Simulation summary

RuCoCuAl (space group F$\bar{4}$3m, #216)
functional: DFT-PBE
density of states within about 0.2 eV of the Fermi level: 1.193 states/eV per atom
mean Fermi velocity: 2.621 10⁵ m/s
spin polarisation near the Fermi level: -48.85 %
largest spin moment on one atom: 1.113 μB